Computed values

Crystal, System, Functional, Remark, Result
cleavage of the Si–N bond of the silicon nitride cluster model Si(NH2)3-NH2 by HF in aqueous solution, "plus 2 explicit H2O, etchant conc. 1 M, proceeding associatively", DLPNO-CCSD(T)/CBS//B3LYP-D4 plus ωB97M-V/SMD solvation, this method missed its lab check; ωB97M-V's Si-N barriers are far below those from measured etch rates, activation free energy at 25 °C (largest rise from the reactants or any earlier minimum) 16.7 kJ mol⁻¹; log10 of the per-bond transition state theory rate in s⁻¹ at 25 °C in 1 M etchant 9.9
"aqueous-phase rupture of the Si–N linkage in Si(CH3)(NH2)2-NHSiH3, a cluster mimicking SiCN, by a pair of HF molecules", "extra explicit H2O: 3, etchant: 1 mol/L, preassociated, mechanism: associative, path: alternative to lowest found", LC-ωPBE-D3(BJ)/SMD//B3LYP-D4, this method missed its lab check; ωB97M-V's Si-N barriers are far below those from measured etch rates, activation free energy at 25 °C (largest rise from the reactants or any earlier minimum) 47.1 kJ mol⁻¹